Computed values

Sc2TaNbO8 [P2]
functional: optB88-vdW
remark: doubtful
hole mass (harmonic mean over directions): 2.723 m_e

Li$_2$NaRh$_3$S$_6$ [R$\bar{3}$]
functional: GLLB-SC
hole mass (harmonic mean over directions): 1.448 m_e

Ca3Ga3Si2SbO14 [P321], +3% biaxial strain in the (0001) plane, other dimensions held
functional: DFT-PBEsol
remark: doubtful
hole mass (harmonic mean over directions): 3.663 m_e

C$_4$H$_6$AuF$_6$N$_2$P [Pa$\bar{3}$], -1% uniaxial strain along [110]
functional: rVV10
remark: doubtful
hole mass (harmonic mean over directions): 4.441 m_e

tetrachlorogermane [C2/c]
functional: rev-vdW-DF2
remark: doubtful
hole mass (harmonic mean over directions): 4.031 m_e

O$_4$PtZn$_2$ [Cmmm]
functional: DFT-r2SCAN
remark: doubtful
hole mass (harmonic mean over directions): 1.019 m_e

SiC2N4 [Pn-3m], +1% biaxial strain in the (001) plane
functional: DFT-PBEsol
remark: doubtful
hole mass (harmonic mean over directions): 0.866 m_e

BiGa$_2$Ir$_4$Nb$_4$Sb [I$\bar{4}$], +2.25% shear strain between [110] and [001]
functional: DFT-r2SCAN
hole mass (harmonic mean over directions): 0.465 m_e
energy relative to the unstrained cell: 2.464 meV/atom
shear stress: 1.821 GPa

PtS$_3$SeZr [Pm]
functional: vdW-DF-cx
hole mass (harmonic mean over directions): 0.986 m_e

selenious anhydride [Pmc2$_1$], +2% biaxial strain in the (010) plane, other dimensions held
functional: r2SCAN+D3(BJ)
hole mass (harmonic mean over directions): 2.266 m_e
median energy of the optical transitions: 7.193 eV
energy relative to the unstrained cell: 2.357 meV/atom
mean in-plane stress, positive in tension: 1.694 GPa

HfO$_8$SiSn$_2$ [Pmmn]
functional: r2SCAN-L
hole mass (harmonic mean over directions): 1.771 m_e

orthorhombic barium metatitanate
functional: DFT-r2SCAN
remark: doubtful
hole mass (harmonic mean over directions): 1.255 m_e

Cd$_2$S$_2$SeZn [P3m1], at 6 GPa
functional: DFT-r2SCAN
hole mass (harmonic mean over directions): 0.375 m_e

AgAl$_2$AuS$_4$ [P222$_1$], on the lattice of AgAuGa2S4
functional: DFT (LDA)
remark: doubtful
hole mass (harmonic mean over directions): 0.725 m_e

C6H18Si2S [C2/c]
functional: r2SCAN+rVV10
remark: doubtful
hole mass (harmonic mean over directions): 6.552 m_e

LiAuH2 [R-3m]
functional: mBEEF
hole mass (harmonic mean over directions): 0.126 m_e

Al$_2$SSe$_2$ [I4$_1$md], -3.6% uniaxial strain along [110], other dimensions held
functional: MGGAC
hole mass (harmonic mean over directions): 0.708 m_e

ecandrewsite (zinc metatitanate), +3% biaxial strain in the (0001) plane, other dimensions held
functional: mBJ
remark: doubtful
hole mass (harmonic mean over directions): 2.016 m_e

C6H5FN2 [P-1]
functional: rVV10
remark: doubtful
hole mass (harmonic mean over directions): 4.402 m_e

Ba2Ca2AsBiS [I4mm], on the lattice of Ba2Ca2SbBiS
functional: SOGGA
hole mass (harmonic mean over directions): 0.204 m_e

3R delafossite CuO$_2$Y, +2% biaxial strain in the (0001) plane
functional: DFT-r2SCAN
remark: doubtful
hole mass (harmonic mean over directions): 2.709 m_e

MgMnSe$_2$ [P$\bar{4}$m2]
functional: AM05
hole mass (harmonic mean over directions): 0.413 m_e
largest spin moment on one atom: 4.457 μB

BaIO$_6$Tl [P312]
functional: DFT-r2SCAN
remark: doubtful
hole mass (harmonic mean over directions): 5.717 m_e

K2NiF4-type dicalcium germanate, +1.5% biaxial strain in the (100) plane
functional: DFT-PBEsol
hole mass (harmonic mean over directions): 1.244 m_e
median energy of the optical transitions: 8.679 eV
energy relative to the unstrained cell: 4.741 meV/atom
mean in-plane stress, positive in tension: 4.554 GPa